Simulation summary

| Crystal | Space group | Theory | Electron effective mass [electron masses] |
|---|---|---|---|
| ordered Zr0.5Ti0.5RhSb | Pm, #6 | r2SCAN meta-GGA | 0.77 |
| CsTl2OsCl8 (cesium thallium osmium chloride) | P2/m, #10 | r2SCAN+rVV10 | 4.30 |
| C11H11BrN2O2S | P-1 | r2SCAN+rVV10 | 5.90 |
| K4B10O15(OH)4 | C2/c, #15 | r2SCAN meta-GGA | 0.63 |
| CaMn(SeO4)2 | I-4m2, #119 | r2SCAN+U | 0.50 |
| Zr9VO20 (zirconium vanadium oxide) | P1, #1 | r2SCAN+U | 22.00 |
| CdCoPu2O8 | Cmmm | r2SCAN+U | 3.50 |
| TlWAsO6 | Ima2 | r2SCAN meta-GGA | 1.30 |
| Cu2MnTiS4 (copper manganese titanium sulfide) | I-42m, #121 | r2SCAN meta-GGA | 1.00 |
| Cs3RbRu2O8 | P-3m1 | r2SCAN meta-GGA | 18.00 |
| Cu2ZrBr6 (copper zirconium bromide) | R-3, #148 | r2SCAN+rVV10 | 1.90 |
| Zr2ON2 | P1, #1 | r2SCAN meta-GGA | 0.75 |
| Yb2Si5N8 | Cc, #9 | r2SCAN meta-GGA | 0.66 |
| Rb2MgTe2 | Ibam | r2SCAN+rVV10 | 0.26 |
| Rb2Sn2Ge2O7 | P-3m1, #164 | r2SCAN meta-GGA | 0.62 |
| CrVMoO7 (chromium vanadium molybdenum oxide) | P-1, #2 | r2SCAN+U | 7.50 |
| CsBSe3 | P21/c, #14 | r2SCAN+rVV10 | 2.70 |
| SrSe2O5 | P-1, #2 | r2SCAN meta-GGA | 3.60 |
| Ra2ZnSb2 | Ibam | r2SCAN+rVV10 | 0.56 |
| Lu4Zr3O12 (lutetium zirconium oxide) | P-1, #2 | r2SCAN meta-GGA | 8.70 |
| BaLa3Ti4O12 (barium lanthanum titanium oxide) | P1, #1 | r2SCAN+U | 1.80 |
| ordered Hg0.5Cd0.5Se | Pmn21, #31 | r2SCAN+rVV10 | 0.04 |
| LaMnGeO5 | P-1 | r2SCAN+U | 3.00 |
| CaAgBiS3 (calcium silver bismuth sulfide) | P21/m, #11 | r2SCAN meta-GGA | 0.41 |